First-principles data

Na2HgGeO4 (space group Pc)
functional: DFT (r2SCAN)
formation energy: -1.53 eV/atom